Ba2Ca2PBiO (space group I4mm), Sr substituting for Ba (6-fold site), 1 in 10; r2SCAN meta-GGA; substitution energy: -0.01 eV
orthorhombic AlY<sub>4</sub>S<sub>3</sub> (space group Cmmm, no. 65), oxygen on the sulfur site (site 2 of 2), substituted fraction x = 1/12; DFT (PBEsol); substitution energy: -0.58 eV
AgCu2SbTe4 (space group I-42m), Bi substituting for Te, 1 in 20; DFT (PBEsol); substitution energy: 0.72 eV
trigonal PdTe<sub>2</sub> (space group P-3m1, no. 164), chlorine on the tellurium site, substituted fraction x = 1/36; r2SCAN meta-GGA; substitution energy: -0.37 eV